{"compound": "ZnCd3S3Se", "space_group": "Imm2, orthorhombic", "method": "r²SCAN", "mean atomic volume [A^3/atom]": 24.6}